Si(111):H (1 H per top Si), etch step (*Si)GeHF2 + HF(g) + H2O(g) → *SiH + GeHF3(g) + H2O(g) (HF breaking the last Ge-Si back bond, with H2O as the proton's relay), 1.15 nm² surface cell by r2SCAN+rVV10 => r(Si–H) (newly formed bond, product) 1.49 Å